Simulation summary

We ran PBEsol on vacancy-ordered double perovskite Rb₂TeBr₆ (remark: without LO-TO splitting) and found that its top optical phonon is 197 cm⁻¹.